Computed values

- a-Si$_3$N$_4$ slab terminated by NH$_2$ (4.3 nm⁻²) and NH (4.3 nm⁻²), reaction [C4H7O2]* + MoO2Cl2 → Cl* + [C4H7O2]MoO2Cl at a full inhibitor layer of butanoic acid (bound by nPrCOOH + NH2* → C4H7O2* + NH3; 4.3 per nm²), less one molecule per cell,, A = 1.16 nm² per cell: rev-vdW-DF2//r²SCAN+rVV10 (remark: not checked against measurements; its edge-sharing tetrahedra may be unusually reactive; one patch of a glass that a learned potential made; the slab has a lower form) reaction energy (from the separated reactants to the adsorbed products) -0.06 eV, reaction energy (from the separated reactants to the separated products) 0.58 eV
- fluorinated m-HfO$_2$(001), with 7.6 bridging F per nm², after adsorbing 0.9 HF per nm², surface area of 1.05 nm² per cell: r²SCAN+rVV10 (remark: the starting surface has a lower form) mean Bader charge (added H bonded to 1 O) 0.63 e, mean H-O bond length (added H bonded to 1 O) 0.965 Å
- ZrO$_2$ in the tetragonal P42/nmc structure with Ca replacing 6.25% of the cations, charge-balanced by vacancies on 3.12% of the O sites, lattice-matched to the polar phase's (111) plane under -2% biaxial strain, own minimum-energy orientation, cation disorder from a single Zr$_{30}$Ca$_2$O$_{62}$ SQS: HSE06 on r²SCAN+rVV10 geometries (remark: not checked against measurements; the tetragonal cell is distorted, and is tetragonal only on average) theoretical band gap (counting any defect levels) 5.51 eV
- amorphous phase of In-Ga-Zn-O with 5:1:3 cation stoichiometry, mean spectrum of 32 random O atoms, no defects present, broadening width 1 eV, energy scale anchored to the peak measured in ZnO: r²SCAN with a full core hole (remark: such values missed their lab check; a learned potential made the glass) onset of the O K-edge absorption (where the cross-section reaches 0.25 Mb) 531.68 eV, centroid of the O K-edge absorption (over 528 to 548 eV) 538.39 eV, peak energy of the O K-edge absorption (1st of 2 peaks) 533.8 eV, peak energy of the O K-edge absorption (2nd of 2 peaks) 537.2 eV
- (0001) surface of GaN with three quarters of the outermost gallium atoms bonded to NH$_2$ and the remainder to NH$_3$, band of the antisymmetric N-H stretch of weakly hydrogen-bonded NH2 bonded to Ga (the lower in wavenumber of 2 such; 3 modes per cell), in-plane cell area of 1.0 nm²: DFT-PBEsol (remark: the slab has an unscreened polarization field) harmonic wavenumber (intensity-weighted mean) 3378 cm-1
- amorphous SiO$_2$ dried to 1.4 free OH per nm², with strained Si atoms exposed, reaction MoOCl4 → MoOCl3* + Cl*, lateral cell area 1.45 nm², under 10 Pa of gas: transition-state theory on rev-vdW-DF2//r²SCAN+rVV10 (remark: this method missed its lab check on sticking probabilities; a higher saddle may lie on the way; an upper limit; no saddle was found; one patch of a glass that a learned potential made; the slab has a lower form) log10 of the net rate per site in s⁻¹, ignoring competing reactions (150 °C) 4.2, log10 of the net rate per site in s⁻¹, ignoring competing reactions (250 °C) 4.2, log10 of the net rate per site in s⁻¹, ignoring competing reactions (350 °C) 4.1, log10 of the net rate per site in s⁻¹, ignoring competing reactions (450 °C) 3.7
- loss of one H atom from adsorbed CHCHCHCHCHCO to the Rh(111) surface, leaving CCHCHCHCHCO* and H*: harmonic transition-state theory on rev-vdW-DF2 (remark: this method missed its lab check on barriers) log10 of the forward rate constant in s⁻¹ (200 °C) 10.5, log10 of the forward rate constant in s⁻¹ (300 °C) 11.0, log10 of the forward rate constant in s⁻¹ (400 °C) 11.4, log10 of the backward rate constant in s⁻¹ (300 °C, per site at unit coverages) 8.2
- glassy InGaZnO$_4$, In atom (with a share of the trapped electrons; neighbours O at 2.13, 2.26, 2.32, 2.33 and 2.60 Å; nearest metal In at 2.93 Å; 2.01 Å from the defect) at an O vacancy holding one H (charge -1; as H on metal; the missing O was bonded to 2 In, 1 Ga and 1 Zn; nearest metals In at 1.6 Å, In at 2.0 Å, Zn at 2.2 Å, Ga at 3.3 Å and Ga at 3.4 Å): DFT (r2SCAN) (remark: not checked against measurements; a learned potential made the glass; metals trap two of the electrons, and in HSE06 such forms are almost never as stable as charge +1; without the cell's charged background, about 0.2 eV higher per unit of positive charge; with the core hole its sign may differ) initial-state In 1s binding-energy shift (relative to its element's mean in the defect-free film) 0.03 eV, initial-state In 1s binding-energy shift (relative to the same atom without the defect) 0.12 eV